NH2(ads) on TiSi(210) (Si-term., b < c < a); r²SCAN+rVV10//rev-vdW-DF2 (remark: the same calculation in rev-vdW-DF2 missed its lab check); formation energy referenced to gas-phase NH3 and H2 -0.74 eV
pyrrole adsorbed on bare CoSi2(111), ending in a Si-Co-Si trilayer, coverage 0.91 per nm², intact; vdW-DF2 (remark: not checked against measurements); adsorption energy E_ads (negative = exothermic) -0.45 eV
Cu2O(100) with 5.6 bridging OH per 100 Å² (model for the native oxide on copper), HfCl4 adsorbed on a full inhibitor layer of butanethiol (bound by BuSH + OH* → C4H9S* + H2O; 5.6 per nm²), surface cell area 1.43 nm²; HSE06-D3(BJ)//r²SCAN+rVV10 (remark: not checked against measurements); non-dissociative adsorption energy (negative if bound) -0.39 eV
*Al(CH3)3Cl → *Al(CH3)3 + *Cl on Al3Ta(110) (Al-terminated); r²SCAN+rVV10//rev-vdW-DF2 (remark: this method puts whole depositions too far uphill); reaction energy E_rxn, non-interacting separate adsorbates -0.55 eV